DFT results

The etch step (*Si)2(*SiF)SiF + CF3(g) → (*Si)(*SiF)SiF(CF3) + *Si• (CF3• breaking the Si-Si back bond) on F-terminated Si(100)-(2×1) (one F per dimer atom) (1.18 nm² cell) was studied in transition-state theory on HSE06-D3(BJ)//r2SCAN+rVV10 with a ωB97M-V cluster correction (remark: r2SCAN+rVV10 missed its lab check on barriers; a lower path may exist; for an etchant aimed at that atom, though a free one may go elsewhere; semilocal DFT tends to lower or remove radicals' barriers), where its log10 of the rate of crossing the barrier in s⁻¹ (from the gas at 1 Torr, per free site, 25 °C) equals -6.4, its log10 of the rate of crossing the barrier in s⁻¹ (from the gas at 1 Torr, per free site, 250 °C) equals -3.0, its log10 of the rate of crossing the barrier in s⁻¹ (from the gas at 1 Torr, per free site, 600 °C) equals -1.0, its log10 of the rate constant of crossing the barrier in s⁻¹ (from the adsorbed state, 25 °C) equals 1.7 and its log10 of the rate constant of crossing the barrier in s⁻¹ (from the adsorbed state, 250 °C) equals 6.0. The etch step (*Ge)(*Si)(*SiH)GeH + H2O(g) → (*Ge)(*Si)GeH(OH) + *SiH2 (H2O breaking the Ge-Si dimer bond) on H/Si$_{0.5}$Ge$_{0.5}$(100)-(2×1) at a coverage of one H on each dimer atom (at the Ge that starts bonded to H at 1.54, Si at 2.40, Si at 2.46 and Ge at 2.44 Å, whose 2.46 Å bond breaks, 1.22 nm² cell) was studied in transition-state theory on rev-vdW-DF2//r2SCAN+rVV10 (remark: r2SCAN+rVV10 missed its lab check on barriers; one random arrangement of the alloy), where its log10 of the rate of crossing the barrier in s⁻¹ (from the gas at 1 Torr, per free site, 25 °C) equals -16.8, its log10 of the rate of crossing the barrier in s⁻¹ (from the gas at 1 Torr, per free site, 250 °C) equals -8.3, its log10 of the rate of crossing the barrier in s⁻¹ (from the gas at 1 Torr, per free site, 600 °C) equals -3.6, its log10 of the rate constant of crossing the barrier in s⁻¹ (from the adsorbed state, 25 °C) equals -10.5 and its log10 of the rate constant of crossing the barrier in s⁻¹ (from the adsorbed state, 250 °C) equals -0.9. The reaction O-Sb(NMe2)2* + H2S → O-Sb(NMe2)(SH)* + HNMe2 (co-reactant's ligand exchange; following O-H* + Sb(NMe2)3 → O-Sb(NMe2)2* + HNMe2; the grafted Sb is bonded to one O of the surface) on silanol-terminated SiO$_2$(101) in the α-cristobalite structure, α$_{OH}$ = 4.9 OH/nm² (single silanols only) (1.63 nm² cell) was studied in transition-state theory on RPBE//r2SCAN+rVV10 (remark: r2SCAN+rVV10 missed its lab check on barriers), where its log10 of the rate of crossing the barrier in s⁻¹ (from the gas at 1 Torr, per free site, 100 °C) equals -2.7, its log10 of the rate of crossing the barrier in s⁻¹ (from the gas at 1 Torr, per free site, 200 °C) equals -1.8, its log10 of the rate of crossing the barrier in s⁻¹ (from the gas at 1 Torr, per free site, 300 °C) equals -1.1 and its log10 of the rate of crossing the barrier in s⁻¹ (from the gas at 1 Torr, per free site, 400 °C) equals -0.7. The reaction NH2N(CH3)2(g) → NH2* + N(CH3)2* (dissociative adsorption; NH2 goes to the In atom and N(CH3)2 to the N atom) at two bonded surface atoms (bare In and bare N) on InN(10$\bar{1}$0) surface without adsorbates (1.61 nm² cell) was studied in transition-state theory on RPBE//r2SCAN+rVV10 (remark: r2SCAN+rVV10 missed its lab check on barriers; a carrier lies partly on the slab's underside; a higher saddle may lie on the way), where its log10 of the rate of crossing the barrier in s⁻¹ (from the gas at 1 Torr, per free site, 400 °C) equals -11.8, its log10 of the rate of crossing the barrier in s⁻¹ (from the gas at 1 Torr, per free site, 550 °C) equals -9.6, its log10 of the rate of crossing the barrier in s⁻¹ (from the gas at 1 Torr, per free site, 700 °C) equals -8.0, its log10 of the rate constant of crossing the barrier in s⁻¹ (from the adsorbed state, 400 °C) equals -4.6, its log10 of the rate constant of crossing the barrier in s⁻¹ (from the adsorbed state, 550 °C) equals -1.4 and its log10 of the rate constant of crossing the barrier in s⁻¹ (from the adsorbed state, 700 °C) equals 0.9. The ligand transfer F* + SiBr4 → Br* + SiFBr3, which hands Br to a top Hf atom (originally bonded to 5 F and 3 O) on fluorinated monoclinic HfO2(-111), with 18.3 F per nm² (1.31 nm² cell) was studied in transition-state theory on RPBE//r2SCAN+rVV10 (remark: r2SCAN+rVV10 missed its lab check on barriers; a higher saddle may lie on the way; a lower path may exist; the starting site has a lower form; the surface is metastable, as it has a lower form), where its log10 of the rate of crossing the barrier in s⁻¹ (from the gas at 1 Torr, per free site, 150 °C) equals -28.7, its log10 of the rate of crossing the barrier in s⁻¹ (from the gas at 1 Torr, per free site, 250 °C) equals -23.1 and its log10 of the rate of crossing the barrier in s⁻¹ (from the gas at 1 Torr, per free site, 350 °C) equals -19.3. The reaction Si2H6(g) → SiH3* + SiH3* (dissociative adsorption; SiH3 goes to the Sb atom and SiH3 to the Ga atom) at two bonded surface atoms (bare Ga and bare Sb) on clean GaSb(110) (1.58 nm² cell) was studied in transition-state theory on ωB97M-V//r2SCAN+rVV10 (remark: r2SCAN+rVV10 missed its lab check on barriers), where its log10 of the rate of crossing the barrier in s⁻¹ (from the gas at 1 Torr, per free site, 400 °C) equals -6.8, its log10 of the rate of crossing the barrier in s⁻¹ (from the gas at 1 Torr, per free site, 550 °C) equals -5.1, its log10 of the rate of crossing the barrier in s⁻¹ (from the gas at 1 Torr, per free site, 700 °C) equals -4.0, its log10 of the rate constant of crossing the barrier in s⁻¹ (from the adsorbed state, 400 °C) equals -0.7, its log10 of the rate constant of crossing the barrier in s⁻¹ (from the adsorbed state, 550 °C) equals 1.7 and its log10 of the rate constant of crossing the barrier in s⁻¹ (from the adsorbed state, 700 °C) equals 3.4. The etch step (*Ge)SiBr3 + HCl(g) → *GeH + SiBr3Cl(g) (HCl breaking the last Si-Ge back bond) on H-Ge(111) surface with each top Ge atom singly terminated (1.25 nm² cell) was studied in transition-state theory on r2SCAN+rVV10 (remark: this method missed its lab check on barriers), where its log10 of the rate of crossing the barrier in s⁻¹ (from the gas at 1 Torr, per free site, 25 °C) equals -27.8, its log10 of the rate of crossing the barrier in s⁻¹ (from the gas at 1 Torr, per free site, 250 °C) equals -14.7, its log10 of the rate of crossing the barrier in s⁻¹ (from the gas at 1 Torr, per free site, 600 °C) equals -7.6, its log10 of the rate constant of crossing the barrier in s⁻¹ (from the adsorbed state, 25 °C) equals -22.6 and its log10 of the rate constant of crossing the barrier in s⁻¹ (from the adsorbed state, 250 °C) equals -8.2. Within transition-state theory on HSE06-D3(BJ)//r2SCAN+rVV10, the etch step (*N)2(*NH)Si(NH2) + HF(g) → (*N)(*NH)SiF(NH2) + *NH (HF breaking the Si-N back bond (to *N)) on amorphous Si$_3$N$_4$ substrate covered with NH$_2$ at 4.3 per nm² and NH at 4.3 per nm² (at the Si that starts bonded to N at 1.71, N at 1.71, N at 1.81 and N at 1.85 Å, whose 1.85 Å bond breaks, 1.16 nm² cell) (remark: r2SCAN+rVV10 missed its lab check on barriers; a higher saddle may lie on the way; its edge-sharing tetrahedra may be unusually reactive; one patch of a glass that a learned potential made; one site of one small amorphous model; the surface is metastable, as it has a lower form) is found to have a log10 of the rate of crossing the barrier in s⁻¹ (from the gas at 1 Torr, per free site, 250 °C) of -3.1, a log10 of the rate of crossing the barrier in s⁻¹ (from the gas at 1 Torr, per free site, 600 °C) of -0.7, a log10 of the rate constant of crossing the barrier in s⁻¹ (from the adsorbed state, 25 °C) of -11.8, a log10 of the rate constant of crossing the barrier in s⁻¹ (from the adsorbed state, 250 °C) of -1.1 and a log10 of the rate constant of crossing the barrier in s⁻¹ (from the adsorbed state, 600 °C) of 4.5. The reaction SiCl4 → SiCl3* + Cl* (dissociative adsorption) on bare Al(111) (1.10 nm² cell) was studied in transition-state theory on r2SCAN+rVV10 (remark: this method missed its lab check on barriers), where its log10 of the rate of crossing the barrier in s⁻¹ (from the gas at 1 Torr, per free site, 100 °C) equals -6.2, its log10 of the rate of crossing the barrier in s⁻¹ (from the gas at 1 Torr, per free site, 200 °C) equals -4.4, its log10 of the rate of crossing the barrier in s⁻¹ (from the gas at 1 Torr, per free site, 300 °C) equals -3.2, its log10 of the rate of crossing the barrier in s⁻¹ (from the gas at 1 Torr, per free site, 400 °C) equals -2.4, its log10 of the rate constant of crossing the barrier in s⁻¹ (from the adsorbed state, 100 °C) equals 0.6 and its log10 of the rate constant of crossing the barrier in s⁻¹ (from the adsorbed state, 200 °C) equals 3.2. The reaction H2O(g) → OH* + H* (dissociative adsorption; OH goes to the In atom and H to the As atom) at a threefold atom at the trench's edge and the dimer atom that it bears (bare In and bare As) on clean InAs(001) with the β2(2×4) reconstruction (2.96 nm² cell) was studied in transition-state theory on rev-vdW-DF2//r2SCAN+rVV10 (remark: r2SCAN+rVV10 missed its lab check on barriers), where its log10 of the rate of crossing the barrier in s⁻¹ (from the gas at 1 Torr, per free site, 400 °C) equals -1.9, its log10 of the rate of crossing the barrier in s⁻¹ (from the gas at 1 Torr, per free site, 550 °C) equals -1.0, its log10 of the rate of crossing the barrier in s⁻¹ (from the gas at 1 Torr, per free site, 700 °C) equals -0.3, its log10 of the rate constant of crossing the barrier in s⁻¹ (from the adsorbed state, 400 °C) equals 4.1, its log10 of the rate constant of crossing the barrier in s⁻¹ (from the adsorbed state, 550 °C) equals 5.6 and its log10 of the rate constant of crossing the barrier in s⁻¹ (from the adsorbed state, 700 °C) equals 6.7. The reaction N-AlMeCl* + NH2 → N-AlMe(NH2)* + Cl (ligand's substitution by a radical; following N-H* + AlMe2Cl → N-AlMeCl* + CH4; the grafted Al is bonded to one N and one NH2 of the surface) on AlN(10$\bar{1}$0) with every surface Al capped by one NH$_2$ and every surface N by one H (0.93 nm² cell) was studied in transition-state theory on rev-vdW-DF2//r2SCAN+rVV10 (remark: not checked against measurements; the products lie above the transition state), where its log10 of the rate of crossing the barrier in s⁻¹ (from the gas at 1 Torr, per free site, 100 °C) equals -2.2, its log10 of the rate of crossing the barrier in s⁻¹ (from the gas at 1 Torr, per free site, 200 °C) equals -1.4, its log10 of the rate of crossing the barrier in s⁻¹ (from the gas at 1 Torr, per free site, 300 °C) equals -0.8, its log10 of the rate of crossing the barrier in s⁻¹ (from the gas at 1 Torr, per free site, 400 °C) equals -0.3, its log10 of the rate constant of crossing the barrier in s⁻¹ (from the adsorbed state, 100 °C) equals 3.5 and its log10 of the rate constant of crossing the barrier in s⁻¹ (from the adsorbed state, 200 °C) equals 4.8. Within transition-state theory on HSE06-D3(BJ)//r2SCAN+rVV10, the reaction B(CH3)3(g) → B(CH3)2* + CH3* (dissociative adsorption) at the two atoms of one dimer (bare C and bare C) on otherwise H-terminated diamond(001)-(2×1) surface (1.01 nm² cell) (remark: r2SCAN+rVV10 missed its lab check on barriers) is found to have a log10 of the rate of crossing the barrier in s⁻¹ (from the gas at 1 Torr, per free site, 700 °C) of -2.7, a log10 of the rate of crossing the barrier in s⁻¹ (from the gas at 1 Torr, per free site, 900 °C) of -2.3, a log10 of the rate of crossing the barrier in s⁻¹ (from the gas at 1 Torr, per free site, 1100 °C) of -2.0, a log10 of the rate constant of crossing the barrier in s⁻¹ (from the adsorbed state, 700 °C) of 6.8 and a log10 of the rate constant of crossing the barrier in s⁻¹ (from the adsorbed state, 900 °C) of 7.3. Within transition-state theory on RPBE//r2SCAN+rVV10, the reaction O-H* + InCp → O-In* + CpH (first ligand exchange) on hydroxylated wurtzite ZnO(0001) with 5.6×10¹⁴ cm⁻² bridging OH groups (1.08 nm² cell) (remark: r2SCAN+rVV10 missed its lab check on barriers; the polar slab has an unscreened field) is found to have a log10 of the rate of crossing the barrier in s⁻¹ (from the gas at 1 Torr, per free site, 300 °C) of -3.6, a log10 of the rate of crossing the barrier in s⁻¹ (from the gas at 1 Torr, per free site, 400 °C) of -2.8, a log10 of the rate constant of crossing the barrier in s⁻¹ (from the adsorbed state, 100 °C) of -1.7, a log10 of the rate constant of crossing the barrier in s⁻¹ (from the adsorbed state, 200 °C) of 1.3, a log10 of the rate constant of crossing the barrier in s⁻¹ (from the adsorbed state, 300 °C) of 3.3 and a log10 of the rate constant of crossing the barrier in s⁻¹ (from the adsorbed state, 400 °C) of 4.6. Within transition-state theory on ωB97M-V//r2SCAN+rVV10, the reaction PH3(g) → PH2* + H* (dissociative adsorption; PH2 goes to the Ga atom and H to the Sb atom) at two bonded surface atoms (bare Ga and bare Sb) on GaAs(110) surface without adsorbates (1.35 nm² cell) (remark: r2SCAN+rVV10 missed its lab check on barriers) is found to have a log10 of the rate of crossing the barrier in s⁻¹ (from the gas at 1 Torr, per free site, 400 °C) of -4.6, a log10 of the rate of crossing the barrier in s⁻¹ (from the gas at 1 Torr, per free site, 550 °C) of -3.2, a log10 of the rate of crossing the barrier in s⁻¹ (from the gas at 1 Torr, per free site, 700 °C) of -2.2, a log10 of the rate constant of crossing the barrier in s⁻¹ (from the adsorbed state, 400 °C) of 0.3, a log10 of the rate constant of crossing the barrier in s⁻¹ (from the adsorbed state, 550 °C) of 2.6 and a log10 of the rate constant of crossing the barrier in s⁻¹ (from the adsorbed state, 700 °C) of 4.2. The ligand transfer F* + B(CH3)3 → CH3* + BF(CH3)2, which hands CH3 to a top Al atom (originally bonded to 2 O and 2 F) on amorphous Al$_2$O$_3$ surface with an F coverage of 7.2 nm⁻² (1.11 nm² cell) was studied in transition-state theory on RPBE//r2SCAN+rVV10 (remark: r2SCAN+rVV10 missed its lab check on barriers; one patch of a glass that a learned potential made; the surface is metastable, as it has a lower form), where its log10 of the rate of crossing the barrier in s⁻¹ (from the gas at 1 Torr, per free site, 150 °C) equals -12.1, its log10 of the rate of crossing the barrier in s⁻¹ (from the gas at 1 Torr, per free site, 250 °C) equals -9.9 and its log10 of the rate of crossing the barrier in s⁻¹ (from the gas at 1 Torr, per free site, 350 °C) equals -8.3. The reaction (O)2Ti(NMe2)2* + H2O → (O)2Ti(NMe2)(OH)* + HNMe2 (co-reactant's ligand exchange; following O-H* + Ti(NMe2)4 → O-Ti(NMe2)3* + HNMe2 and then O-H* + O-Ti(NMe2)3* → (O)2Ti(NMe2)2* + HNMe2; the grafted Ti is bonded to two O of the surface) on hydroxylated anatase TiO$_2$(001) with 4.7 terminal OH/nm² (1.28 nm² cell) was studied in transition-state theory on ωB97M-V//r2SCAN+rVV10 (remark: r2SCAN+rVV10 missed its lab check on barriers; the starting fragment isn't quite the equation's), where its log10 of the rate of crossing the barrier in s⁻¹ (from the gas at 1 Torr, per free site, 200 °C) equals 1.1, its log10 of the rate of crossing the barrier in s⁻¹ (from the gas at 1 Torr, per free site, 300 °C) equals 1.0 and its log10 of the rate of crossing the barrier in s⁻¹ (from the gas at 1 Torr, per free site, 400 °C) equals 0.9. Within transition-state theory on HSE06-D3(BJ)//r2SCAN+rVV10, the ligand transfer Cl* + HCOOH → HCOO* + HCl, which hands HCOO to a top Cu atom (originally bonded to 3 Cl) on CuCl (110) surface (1.60 nm² cell) (remark: r2SCAN+rVV10 missed its lab check on barriers; a lower path may exist; the whole slab distorted, so it may not be the real surface) is found to have a log10 of the rate of crossing the barrier in s⁻¹ (from the gas at 1 Torr, per free site, 150 °C) of -9.9, a log10 of the rate of crossing the barrier in s⁻¹ (from the gas at 1 Torr, per free site, 250 °C) of -7.8, a log10 of the rate of crossing the barrier in s⁻¹ (from the gas at 1 Torr, per free site, 350 °C) of -6.3, a log10 of the rate constant of crossing the barrier in s⁻¹ (from the adsorbed state, 150 °C) of -3.8, a log10 of the rate constant of crossing the barrier in s⁻¹ (from the adsorbed state, 250 °C) of -0.7 and a log10 of the rate constant of crossing the barrier in s⁻¹ (from the adsorbed state, 350 °C) of 1.3. The ligand transfer F* + BCl3 → Cl* + BFCl2, which hands Cl to a top Sn atom (originally bonded to 6 F; already with 1 Cl in place of as many F) on SnF$_4$ (001) surface (1.65 nm² cell) was studied in transition-state theory on ωB97M-V//r2SCAN+rVV10 (remark: r2SCAN+rVV10 missed its lab check on barriers; the products lie above the transition state), where its log10 of the rate of crossing the barrier in s⁻¹ (from the gas at 1 Torr, per free site, 150 °C) equals -6.3, its log10 of the rate of crossing the barrier in s⁻¹ (from the gas at 1 Torr, per free site, 250 °C) equals -5.0, its log10 of the rate of crossing the barrier in s⁻¹ (from the gas at 1 Torr, per free site, 350 °C) equals -4.1, its log10 of the rate constant of crossing the barrier in s⁻¹ (from the adsorbed state, 150 °C) equals 1.6, its log10 of the rate constant of crossing the barrier in s⁻¹ (from the adsorbed state, 250 °C) equals 3.3 and its log10 of the rate constant of crossing the barrier in s⁻¹ (from the adsorbed state, 350 °C) equals 4.6.